cubic CdS (110) on top of cubic Ca3SnO (110) by r2SCAN+rVV10 -> work of separation 1.29 J m⁻², minimum distance across the interface d_min 2.57 Å, dipole potential step across the interface 2.31 eV
orthorhombic TiGe2 (111) on top of trigonal Ag2F (10-10) by r2SCAN+rVV10 -> work of separation 1.45 J m⁻², minimum distance across the interface d_min 1.91 Å, junction contact potential -0.517 eV
cubic LaMg (111) on top of hexagonal Ti2AlC (0001) by r2SCAN+rVV10 -> work of separation 2.43 J m⁻², minimum distance across the interface d_min 2.48 Å, junction contact potential -2.40 eV
hexagonal Mg (10-11) on top of δ-TaNi3 (010), lattice match 4 by r2SCAN+rVV10 -> work of separation 3.52 J m⁻², minimum distance across the interface d_min 2.46 Å, junction contact potential -0.931 eV
rhombohedral KLaO2 (10-11) on top of orthorhombic CaCl2 (100) by r2SCAN+rVV10 -> work of separation 0.836 J m⁻², minimum distance across the interface d_min 2.18 Å, dipole potential step across the interface -3.79 eV
Au(111) on SiO2(100) (rutile structure) by r2SCAN+rVV10 (remark: this method failed a lab check: a work of adhesion's change between two substrates) -> work of separation 0.370 J m⁻², interfacial work of adhesion (bounded above by 2γ of the metal) 0.366 J m⁻², Young contact angle θY 134 °; vs measured: Au on SiO2: work of adhesion = 0.227 J/m² (1353 K, liquid metal, in high vacuum, sessile drop)
orthorhombic Sc2S3 (001) on top of rhombohedral Sb2Te3 (0001) by r2SCAN+rVV10 -> work of separation 0.388 J m⁻², minimum distance across the interface d_min 3.20 Å, dipole potential step across the interface 0.312 eV
Cmcm LaRh(010) on Pnma GdScO3(001) by r2SCAN+rVV10 (remark: this method failed a lab check: work of separation) -> work of separation 1.15 J m⁻²
Fd-3m PrMg2(110) on F-43m CdS(110) by r2SCAN+rVV10 (remark: this method failed a lab check: work of separation) -> work of separation 1.80 J m⁻²
rhombohedral Al2O3 (0001) on top of orthorhombic SrCaSi (001) by r2SCAN+rVV10 -> work of separation 2.05 J m⁻², minimum distance across the interface d_min 2.34 Å, dipole potential step across the interface -0.910 eV
Cmcm KCuO2(010) on P-3m1 Nd2O2S(0001) by r2SCAN+rVV10 -> work of separation 0.203 J m⁻², minimum distance across the interface d_min 2.84 Å, dipole potential step across the interface -0.648 eV
orthorhombic perovskite SrNbO3 (010) on top of hexagonal ZrB2 (11-20), lattice match 2 by r2SCAN+rVV10 -> work of separation 2.87 J m⁻², minimum distance across the interface d_min 2.09 Å, junction contact potential -2.06 eV